Relaxed structures from a DFT study of Mg on Si's site at the Si core of the 30° Shockley partial in SiC (F-43m)

They can include metastable forms and reference structures, such as a clean host or a free molecule. Learned potentials proposed many of the starting structures, and made any amorphous part.

The defect in the dipole's cell (C288MgSi287), relaxed in r2SCAN:
576
Lattice="16.4965 -15.1155 0.7512 15.6266 15.1155 -0.6638 0 0 12.3218" pbc="T T T"
C 9.608 7.227 -0.268
Si 20.34 5.35 -0.159
C 20.321 7.228 -0.171
Si 11.405 7.851 -0.188
Si 22.092 7.861 -0.229
C 11.423 9.744 -0.171
Si 13.272 2.825 -0.084
Si 18.616 2.831 -0.064
C 13.223 4.71 -0.137
C 18.572 4.715 -0.115
Si 15.003 5.338 -0.116
C 14.986 7.224 -0.131
Si 16.766 7.852 -0.128
C 16.771 9.738 -0.108
Si 13.217 10.372 -0.112
Si 18.548 10.363 -0.126
C 18.57 12.248 -0.077
Si 11.668 0.3 0.045
Si 16.937 0.312 0.048
C 16.853 2.197 -0.042
C 13.266 12.265 -0.048
Si 15.068 12.899 -0.027
Si 15.266 -2.204 0.143
C 9.975 -0.363 0.116
C 15.176 -0.319 0.06
C 13.501 -2.834 0.169
Si 9.988 -2.252 0.229
Si 20.636 -2.198 0.205
C 22.522 -5.335 0.327
Si 8.253 -4.814 0.363
Si 24.318 -4.674 0.399
C 8.274 -2.994 0.358
C 24.335 -2.749 0.356
C 6.463 -5.39 0.45
Si 4.707 -2.234 0.543
Si 26.213 -2.18 0.626
C 4.738 -0.337 0.654
Si 3.051 0.319 0.737
C 31.694 -0.322 0.834
C 26.569 -0.393 0.852
Si 29.94 0.315 0.875
Mg 24.757 0.444 0.931
C 3.239 2.21 0.907
Si 5.06 2.82 0.971
Si 26.52 2.909 1.118
C 5.099 4.712 1.058
C 26.568 4.787 1.155
Si 6.904 5.317 1.192
Si 8.707 7.869 1.246
C 7.37 -0.502 1.257
C 8.786 2.144 1.319
C 24.776 2.451 1.259
C 10.525 4.7 1.333
Si 22.998 5.389 1.291
C 22.984 7.257 1.297
Si 10.566 2.809 1.389
Si 21.266 2.853 1.421
C 15.903 4.711 1.433
C 21.234 4.734 1.374
Si 12.314 5.333 1.386
Si 17.677 5.34 1.423
C 12.304 7.223 1.367
C 17.657 7.224 1.409
Si 14.092 7.852 1.405
Si 19.432 7.852 1.38
C 14.105 9.742 1.427
C 19.43 9.732 1.396
Si 15.892 10.37 1.443
C 14.18 2.195 1.481
C 19.512 2.205 1.484
Si 15.95 2.826 1.484
C 15.935 12.259 1.501
Si 17.721 12.895 1.49
C 12.525 -0.325 1.624
C 17.844 -0.319 1.604
C 23.032 -0.341 1.632
Si 9.002 0.268 1.572
Si 14.279 0.31 1.591
Si 19.598 0.32 1.588
C 14.411 -12.903 1.676
Si 16.19 -12.272 1.66
C 16.234 -10.382 1.724
Si 18.019 -9.756 1.739
Si 16.22 -4.718 1.742
C 16.173 -2.833 1.695
Si 12.609 -2.21 1.709
Si 17.942 -2.205 1.697
Si 12.7 -9.725 1.768
C 18.031 -7.867 1.765
C 12.698 -7.846 1.791
Si 14.469 -7.226 1.762
Si 19.817 -7.243 1.803
C 19.806 -5.355 1.788
C 14.448 -5.343 1.753
Si 10.888 -4.734 1.814
Si 21.592 -4.722 1.839
C 10.855 -2.852 1.78
C 21.551 -2.846 1.783
Si 7.359 -2.303 1.838
Si 23.33 -2.151 1.819
C 23.415 -7.889 1.924
Si 9.136 -7.246 1.892
C 9.124 -5.378 1.906
C 25.216 -5.337 1.972
Si 5.576 -4.763 2.005
C 5.59 -2.892 2.033
Si 27.023 -4.738 2.113
Si 5.8 0.274 2.11
C 27.064 -2.857 2.189
Si 28.877 -2.211 2.252
C 2.194 -0.326 2.27
Si 0.448 0.315 2.316
C 29.035 -0.316 2.411
Si 27.286 0.329 2.402
C 5.991 2.153 2.502
C 27.388 2.225 2.618
Si 25.661 5.382 2.715
Si 7.818 2.743 2.781
Si 23.89 2.921 2.777
C 7.814 4.662 2.769
C 23.876 4.789 2.827
Si 9.607 5.318 2.845
C 9.608 7.225 2.813
C 13.22 4.706 2.944
Si 20.34 5.353 2.92
C 14.987 7.223 2.949
C 20.322 7.233 2.91
Si 11.404 7.85 2.894
Si 22.094 7.869 2.851
C 11.421 9.744 2.912
C 11.483 2.183 2.972
C 16.853 2.197 3.037
C 22.151 2.233 2.964
Si 13.266 2.819 2.998
Si 18.615 2.833 3.015
C 18.572 4.717 2.964
Si 15.002 5.336 2.965
Si 16.769 7.852 2.953
C 16.778 9.74 2.972
Si 13.216 10.37 2.968
Si 18.559 10.367 2.953
C 13.26 12.262 3.033
C 18.602 12.259 3.001
C 15.189 -0.321 3.138
Si 11.585 0.302 3.138
Si 16.941 0.311 3.127
Si 22.207 0.348 3.074
Si 15.058 12.897 3.054
C 17.063 -12.904 3.191
Si 13.534 -12.265 3.232
Si 18.858 -12.276 3.206
C 13.51 -2.84 3.248
Si 15.27 -2.206 3.223
C 9.791 -0.343 3.217
C 20.474 -0.31 3.172
C 13.572 -10.374 3.293
C 18.906 -10.385 3.28
Si 20.702 -9.766 3.339
Si 15.349 -9.749 3.273
C 15.355 -7.86 3.298
Si 11.802 -7.235 3.343
Si 17.135 -7.236 3.301
C 11.785 -5.357 3.339
C 17.119 -5.348 3.291
Si 13.551 -4.723 3.293
Si 18.899 -4.723 3.31
C 18.851 -2.835 3.263
Si 9.944 -2.22 3.313
Si 20.626 -2.199 3.28
C 10.031 -7.867 3.404
C 20.719 -7.87 3.358
Si 22.514 -7.246 3.437
C 22.515 -5.341 3.408
Si 8.217 -4.735 3.45
C 8.18 -2.817 3.45
C 24.311 -2.772 3.431
C 6.455 -5.372 3.531
Si 24.309 -4.691 3.476
Si 4.769 -2.243 3.619
Si 26.144 -2.206 3.696
C 4.951 -0.35 3.71
Si 3.151 0.303 3.799
C 26.303 -0.302 3.925
C 31.659 -0.322 3.919
Si 29.911 0.322 3.96
C 3.264 2.198 3.981
Si 5.075 2.809 4.045
C 5.105 4.707 4.131
Si 24.725 0.511 4.247
Si 26.544 2.892 4.185
C 26.544 4.759 4.237
C 24.767 2.306 4.334
Si 6.907 5.316 4.269
Si 8.708 7.869 4.326
C 8.753 2.126 4.418
C 10.518 4.691 4.416
Si 22.99 5.391 4.369
C 12.303 7.219 4.447
C 22.98 7.258 4.375
Si 10.553 2.795 4.476
Si 21.257 2.854 4.497
C 15.903 4.71 4.513
C 21.229 4.734 4.455
Si 12.311 5.328 4.467
Si 17.677 5.34 4.503
C 17.657 7.223 4.489
Si 14.092 7.849 4.485
Si 19.431 7.85 4.461
C 14.107 9.739 4.505
C 19.428 9.729 4.48
Si 15.894 10.368 4.52
C 14.182 2.194 4.559
C 19.505 2.207 4.565
Si 15.951 2.825 4.564
C 15.938 12.258 4.573
Si 17.725 12.895 4.56
Si 16.183 -12.269 4.741
C 12.532 -0.328 4.672
C 17.826 -0.32 4.69
C 23.174 -0.29 4.683
Si 14.283 0.308 4.654
Si 19.573 0.321 4.672
C 14.398 -12.899 4.758
C 16.23 -10.38 4.805
Si 18.017 -9.752 4.82
Si 12.692 -9.738 4.848
C 18.031 -7.862 4.846
Si 14.464 -7.233 4.844
C 14.443 -5.349 4.836
Si 16.217 -4.721 4.824
C 10.855 -2.858 4.835
C 16.168 -2.836 4.779
Si 12.609 -2.213 4.776
Si 17.935 -2.205 4.779
Si 8.931 0.261 4.824
C 12.689 -7.858 4.874
Si 19.819 -7.238 4.884
C 19.811 -5.345 4.869
Si 10.888 -4.738 4.88
Si 21.599 -4.714 4.92
C 21.566 -2.817 4.864
Si 23.354 -2.176 4.905
C 23.416 -7.89 5.003
Si 9.134 -7.251 4.952
C 9.125 -5.384 4.951
C 25.216 -5.335 5.052
Si 5.573 -4.768 5.097
C 5.578 -2.901 5.145
Si 7.338 -2.297 5.099
Si 27.02 -4.725 5.188
C 27.048 -2.82 5.257
Si 28.87 -2.213 5.328
C 2.206 -0.324 5.313
Si 0.454 0.316 5.367
Si 5.725 0.291 5.362
C 28.977 -0.314 5.475
Si 27.235 0.356 5.562
C 5.96 2.178 5.601
C 7.344 -0.49 5.679
C 27.37 2.235 5.71
Si 25.656 5.385 5.802
Si 7.799 2.759 5.872
Si 23.871 2.914 5.906
C 7.809 4.671 5.851
C 23.878 4.776 5.887
Si 9.606 5.321 5.927
C 9.609 7.228 5.893
Si 22.09 7.861 5.931
C 22.146 2.225 6.037
C 13.224 4.709 6.024
C 18.57 4.715 6.047
Si 15.004 5.337 6.045
Si 20.338 5.35 6.002
C 14.987 7.223 6.029
C 20.32 7.227 5.991
Si 11.404 7.854 5.971
Si 16.767 7.85 6.033
C 11.422 9.752 5.985
Si 13.22 10.372 6.044
Si 18.549 10.362 6.034
C 11.501 2.185 6.05
C 16.851 2.197 6.121
Si 13.273 2.824 6.077
Si 18.613 2.832 6.098
C 16.773 9.736 6.052
C 18.572 12.247 6.082
C 13.266 12.265 6.104
Si 15.068 12.898 6.128
C 15.172 -0.321 6.223
C 20.486 -0.308 6.218
Si 11.668 0.3 6.207
Si 16.931 0.311 6.211
Si 22.222 0.347 6.169
C 17.066 -12.904 6.263
Si 13.53 -12.262 6.317
Si 18.863 -12.276 6.28
C 13.499 -2.837 6.33
C 18.853 -2.833 6.341
Si 15.263 -2.206 6.305
C 9.976 -0.363 6.278
C 13.565 -10.375 6.374
C 18.908 -10.385 6.355
Si 20.705 -9.769 6.415
Si 15.346 -9.749 6.355
C 15.354 -7.862 6.379
C 20.722 -7.87 6.437
Si 11.796 -7.233 6.425
Si 17.135 -7.235 6.382
C 11.775 -5.352 6.42
C 17.12 -5.348 6.372
Si 13.545 -4.722 6.375
Si 18.9 -4.721 6.392
Si 9.988 -2.253 6.39
Si 20.626 -2.194 6.361
C 10.022 -7.857 6.484
Si 22.516 -7.246 6.516
C 22.518 -5.337 6.488
Si 8.252 -4.816 6.523
C 8.274 -2.995 6.519
C 24.316 -2.768 6.514
C 6.462 -5.391 6.611
Si 24.313 -4.691 6.559
Si 4.708 -2.233 6.703
Si 26.147 -2.178 6.8
C 4.74 -0.337 6.812
Si 3.055 0.319 6.894
C 31.678 -0.32 6.981
Si 29.922 0.321 7.027
C 26.289 -0.28 7.071
C 3.242 2.211 7.066
Si 5.061 2.821 7.132
C 5.1 4.713 7.218
Si 26.522 2.9 7.287
C 26.544 4.767 7.321
C 7.37 -0.502 7.417
C 24.747 2.349 7.418
Si 6.906 5.318 7.353
Si 22.993 5.389 7.45
Si 8.709 7.87 7.408
C 8.787 2.144 7.48
Si 10.566 2.809 7.55
C 10.526 4.701 7.494
C 21.234 4.731 7.535
Si 12.314 5.333 7.545
C 12.305 7.224 7.524
C 22.983 7.256 7.453
Si 19.431 7.852 7.541
C 14.18 2.195 7.643
C 19.513 2.205 7.647
Si 15.95 2.826 7.647
Si 21.265 2.85 7.586
C 15.902 4.711 7.595
Si 17.676 5.341 7.585
C 17.657 7.224 7.57
Si 14.093 7.852 7.564
C 14.107 9.742 7.584
C 19.43 9.732 7.557
Si 15.893 10.37 7.601
Si 17.724 12.895 7.647
C 23.083 -0.31 7.699
Si 9.002 0.269 7.733
Si 19.597 0.321 7.747
C 15.937 12.26 7.655
C 14.401 -12.901 7.833
Si 16.188 -12.271 7.818
C 12.524 -0.326 7.786
C 17.844 -0.318 7.766
Si 14.278 0.309 7.754
Si 24.723 0.531 7.753
C 16.231 -10.381 7.884
Si 18.019 -9.755 7.899
Si 12.691 -9.735 7.932
C 18.032 -7.864 7.925
Si 14.464 -7.231 7.924
C 14.445 -5.347 7.914
C 19.81 -5.348 7.949
Si 16.219 -4.72 7.903
C 10.855 -2.853 7.941
C 16.172 -2.834 7.857
C 21.556 -2.825 7.943
Si 12.608 -2.21 7.87
Si 17.941 -2.204 7.859
C 12.69 -7.856 7.953
Si 19.82 -7.24 7.964
Si 10.887 -4.735 7.975
Si 21.597 -4.715 8.001
Si 7.359 -2.303 7.998
Si 23.334 -2.166 7.972
C 23.416 -7.887 8.085
Si 9.135 -7.248 8.052
C 9.124 -5.38 8.066
C 25.221 -5.332 8.133
Si 5.575 -4.761 8.165
C 5.59 -2.891 8.193
Si 27.028 -4.728 8.267
C 27.068 -2.831 8.33
Si 5.8 0.274 8.27
Si 28.889 -2.215 8.406
C 2.198 -0.326 8.422
C 29.039 -0.32 8.544
Si 0.454 0.317 8.465
Si 27.309 0.331 8.632
C 5.991 2.153 8.663
C 27.383 2.229 8.787
Si 7.818 2.744 8.942
C 7.814 4.663 8.93
Si 25.663 5.388 8.889
Si 23.892 2.954 9
C 23.877 4.804 8.976
Si 9.607 5.319 9.006
C 9.609 7.227 8.974
Si 22.092 7.873 9.009
C 11.483 2.183 9.133
C 22.167 2.229 9.125
C 13.219 4.707 9.104
C 18.573 4.717 9.126
Si 15.002 5.337 9.126
Si 20.341 5.352 9.083
C 14.987 7.225 9.11
C 20.322 7.232 9.07
Si 11.405 7.851 9.05
Si 16.768 7.853 9.114
C 11.424 9.744 9.064
C 16.777 9.742 9.133
Si 13.219 10.37 9.125
Si 18.558 10.368 9.114
C 16.856 2.198 9.199
Si 13.266 2.819 9.159
Si 18.618 2.833 9.179
C 13.269 12.261 9.186
C 18.601 12.26 9.161
Si 15.066 12.898 9.209
C 17.065 -12.902 9.346
C 15.191 -0.32 9.3
C 20.497 -0.309 9.316
Si 11.585 0.302 9.299
Si 16.944 0.312 9.289
Si 22.234 0.341 9.259
Si 13.535 -12.261 9.397
Si 18.86 -12.274 9.364
C 18.908 -10.383 9.44
Si 15.349 -9.747 9.435
C 13.511 -2.84 9.409
C 18.856 -2.831 9.423
Si 15.271 -2.206 9.385
Si 20.633 -2.196 9.448
C 9.791 -0.343 9.378
C 13.569 -10.373 9.454
Si 20.704 -9.763 9.499
C 15.355 -7.859 9.459
C 20.723 -7.865 9.518
Si 11.803 -7.234 9.507
Si 17.137 -7.234 9.463
C 11.786 -5.356 9.5
C 17.121 -5.346 9.452
Si 13.552 -4.722 9.455
Si 18.903 -4.719 9.473
Si 9.944 -2.219 9.474
C 10.032 -7.864 9.566
Si 22.518 -7.24 9.598
C 22.523 -5.33 9.568
Si 8.217 -4.734 9.61
Si 24.32 -4.679 9.638
C 8.18 -2.817 9.61
C 24.333 -2.746 9.586
C 6.454 -5.37 9.69
Si 4.768 -2.242 9.779
Si 26.192 -2.19 9.88
C 4.95 -0.349 9.87
Si 3.15 0.304 9.958
C 31.684 -0.323 10.061
Si 29.947 0.323 10.108
Si 24.801 0.534 10.125
C 3.263 2.199 10.14
C 26.449 -0.32 10.166
Si 5.075 2.809 10.205
C 5.106 4.708 10.291
Si 26.551 2.904 10.377
C 26.555 4.774 10.403
Si 6.907 5.317 10.429
C 24.79 2.35 10.513
Si 22.989 5.405 10.532
C 22.979 7.268 10.53
Si 8.708 7.873 10.487
C 8.752 2.126 10.579
Si 10.553 2.795 10.637
C 10.518 4.692 10.576
C 21.233 4.733 10.614
Si 12.311 5.329 10.627
C 12.302 7.221 10.606
Si 14.091 7.851 10.646
Si 19.431 7.851 10.622
C 19.428 9.73 10.641
C 14.183 2.195 10.72
C 19.514 2.206 10.726
Si 15.952 2.826 10.725
Si 21.271 2.85 10.671
C 15.903 4.711 10.674
Si 17.677 5.34 10.665
C 17.657 7.224 10.65
C 14.105 9.742 10.666
Si 15.892 10.37 10.682
C 15.936 12.261 10.734
Si 17.724 12.896 10.722
C 12.533 -0.327 10.833
C 17.839 -0.318 10.848
C 23.233 -0.262 10.841
Si 14.284 0.31 10.815
Si 19.591 0.321 10.831
C 14.408 -12.896 10.911
Si 16.188 -12.267 10.899
C 16.172 -2.833 10.939
Si 12.61 -2.212 10.937
Si 17.941 -2.203 10.941
C 16.235 -10.377 10.964
Si 12.698 -9.731 11.015
Si 18.02 -9.75 10.98
C 12.694 -7.851 11.036
C 18.034 -7.859 11.006
Si 14.467 -7.229 11.006
Si 19.823 -7.234 11.045
C 14.447 -5.345 10.997
C 19.817 -5.34 11.03
Si 10.889 -4.736 11.042
Si 16.22 -4.719 10.985
C 10.856 -2.856 10.996
C 21.58 -2.806 11.024
Si 8.93 0.261 10.985
Si 9.135 -7.245 11.114
C 9.125 -5.379 11.111
Si 21.607 -4.704 11.082
Si 23.377 -2.147 11.067
C 23.417 -7.888 11.163
C 25.22 -5.33 11.213
Si 5.573 -4.768 11.258
Si 27.03 -4.736 11.347
C 5.577 -2.9 11.306
Si 7.337 -2.296 11.26
C 27.08 -2.859 11.411
Si 28.894 -2.208 11.488
C 2.208 -0.323 11.474
Si 0.457 0.316 11.529
Si 5.722 0.291 11.524
C 29.087 -0.317 11.617
Si 27.346 0.316 11.711
C 7.342 -0.49 11.841
C 5.958 2.178 11.761
C 27.401 2.227 11.871
Si 7.798 2.759 12.033
C 7.808 4.671 12.012
C 23.875 4.81 12.039
Si 25.661 5.397 11.968
Si 23.906 2.944 12.084
Si 9.605 5.321 12.087
C 11.5 2.185 12.211
C 22.163 2.234 12.206
C 17.068 -12.904 12.423
Si 18.863 -12.276 12.44
C 20.498 -0.309 12.379
Si 22.241 0.346 12.362
Si 13.539 -12.262 12.48
C 13.577 -10.371 12.535
C 18.909 -10.384 12.515
Si 15.352 -9.747 12.515
C 15.359 -7.859 12.54
Si 17.138 -7.234 12.543
C 17.122 -5.346 12.532
Si 13.548 -4.718 12.536
C 18.858 -2.832 12.501
Si 20.705 -9.768 12.575
C 20.723 -7.87 12.598
C 10.025 -7.844 12.645
Si 11.8 -7.226 12.587
C 11.778 -5.347 12.581
Si 18.903 -4.72 12.553
Si 22.517 -7.242 12.677
